Simulation summary

Within r²SCAN+rVV10, the band of the antisymmetric Si-H stretch of SiH3 bonded to Ge (2 modes per cell) at the reacting site after the step SiH3Cl(g) → SiH3* + Cl* (at neighbouring atoms of two dimers in one row (bare Ge and bare Ge)) on Si(001)-(2×1) surface terminated with hydrogen except at the reaction site (2.4 nm² cell) (remark: the product may have lower forms) is found to have an intensity-weighted ⟨ν̃_harm⟩ of 2228 cm-1, a 0→1 transition wavenumber (Morse oscillator estimate) of 2152 cm-1 and a harmonic wavenumber ν̃ of the deuterated analogue (D instead of H) of 1610 cm-1.